compound; case; theory; remark; F 1s binding energy shift relative to F bonded to W in gas-phase WF₆ (work function of the adsorbate-free surface added) [eV]
CoSi₂(111) (bare, Si-Co-Si termination); "F atom (in F5W; bonded to W; one of 3 alike) of reacted WF6 (split into F5W (on Co and Si) and F (on Si)), adsorbed at an areal density of 0.91/nm²"; RPBE ΔSCF on r2SCAN+rVV10 geometries; "not checked against measurements; other products may be lower"; -3.17